First-principles data

- an extra K atom in amorphous Ti37Al27C36, relaxed from the largest voids, mean over sites: DFT (r2SCAN) (remark: a learned potential made the glass) atomic magnetic moment of K at the saddle of the minimum-barrier hop 0.0 μ_B, nearest-neighbour distance of K at the saddle point of the lowest-barrier hop 2.68 Å